a-In-Zn-O (cation ratio In:Zn = 1:5), Zn atom (bonded to 5 O; to 4 O without the defect; 2.71 Å from the defect) at interstitial H (charge -1; as a hydroxyl; nearest metals Zn at 2.4 Å, Zn at 2.5 Å, Zn at 2.7 Å, Zn at 2.8 Å and In at 2.8 Å) by LAK on r2SCAN geometries (remark: such values missed their lab check; a learned potential made the glass; it may ionize in a larger cell; metals trap two of the electrons, and in HSE06 such forms are almost never as stable as charge +1; includes a lasting rearrangement of the glass) → quadrupole coupling C_Q of ⁶⁷Zn 11.7 MHz